Simulation summary

- monoclinic ZrO2 (P21/c), Mg on Zr's site next to Nb on Zr's site, in its lowest form at each charge: HSE06 (remark: the pair may not be bound; the supercell may bias an open shell's anisotropy; not checked against measurements) transition level above the valence band top at a hydrostatic volume change of -1.5% (-2/-3) 4.976 eV, transition level above the valence band top at a hydrostatic volume change of +1.5% (-2/-3) 4.821 eV, transition level above the valence band top at -2% biaxial strain in the (001) plane (-2/-3) 5.138 eV, transition level above the valence band top at +2% biaxial strain in the (001) plane (-2/-3) 4.708 eV, transition level above the valence band top at -1% strain under uniaxial stress along [100] (-2/-3) 4.953 eV, transition level above the valence band top at +1% strain under uniaxial stress along [100] (-2/-3) 4.831 eV
- cubic InP (F-43m), phosphorus on the indium site next to carbon incorporated on the phosphorus sublattice (P_In–C_P), most stable configuration of each charge state: HSE06 transition level above the valence band top at a hydrostatic volume change of -1.5% (+1/0) 1.319 eV, transition level above the valence band top at a hydrostatic volume change of +1.5% (+1/0) 1.250 eV, transition level above the valence band top at -2% biaxial strain in the (001) plane in the most favourable orientation (+1/0) 1.219 eV, transition level above the valence band top at +2% biaxial strain in the (001) plane in the most favourable orientation (+1/0) 1.064 eV, transition level above the valence band top at -1% strain under uniaxial stress along [110] in the most favourable orientation (+1/0) 1.219 eV, transition level above the valence band top at +1% strain under uniaxial stress along [110] in the most favourable orientation (+1/0) 1.216 eV